Computed values

When Co2 Ge1 Ni2 Si3 in #6 is calculated with LDA, the V/N is 11.6 Å3/atom.

When a neutral Sb vacancy in Li6SbAs in R-3m (32-atom cell) is calculated with PBEsol (remark: doubtful: the moment doesn't fit the electron count, so bands are partly filled on this k-mesh), the theoretical largest eigenvalue gap in the neighborhood of the Fermi level is 0.345 eV and the theoretical energy gap between occupied and unoccupied states is 0.000 eV.